{"compound": "Cs₂HgMnCl₆", "space_group": "No. 225", "method": "r²SCAN+U+rVV10", "computed minimum direct band gap [eV]": 1.01, "computed energy gap including spin-orbit interaction [eV]": 0.99}
{"compound": "AcAgOSe", "space_group": "P4/nmm", "method": "hybrid DFT (HSE06)", "computed minimum direct band gap [eV]": 1.95, "computed energy gap including spin-orbit interaction [eV]": 1.79, "computed direct gap Eg,dir with spin-orbit coupling included [eV]": 1.79}
{"compound": "BiICl₂", "space_group": "No. 12", "method": "hybrid DFT (HSE06)", "computed minimum direct band gap [eV]": 3.41, "computed energy gap including spin-orbit interaction [eV]": 2.26, "computed direct gap Eg,dir with spin-orbit coupling included [eV]": 2.35}
{"compound": "CaCr₂F₁₂", "space_group": "No. 2", "method": "hybrid DFT (HSE06)", "computed minimum direct band gap [eV]": 2.86}
{"compound": "Co₂(OH)₃Cl", "space_group": "No. 12", "method": "hybrid DFT (HSE06)", "computed minimum direct band gap [eV]": 4.33}
{"compound": "C₁₄H₁₁Cl₂NO", "space_group": "No. 9", "method": "hybrid DFT (HSE06)", "computed minimum direct band gap [eV]": 4.52, "computed energy gap including spin-orbit interaction [eV]": 4.44}
{"compound": "Na₂MgRh₂O₆", "space_group": "No. 12", "method": "hybrid DFT (HSE06)", "computed minimum direct band gap [eV]": 0.92}
{"compound": "SrVMoO₆", "space_group": "No. 1", "method": "hybrid DFT (HSE06)", "computed minimum direct band gap [eV]": 2.62}